DFT results

Calculations on NaHgSc2Te4 (P4/mmm) with PET-OMAD-S (machine-learned potential) (remark: without LO-TO splitting) yield a highest-frequency Γ mode without LO–TO splitting of 220 cm-1.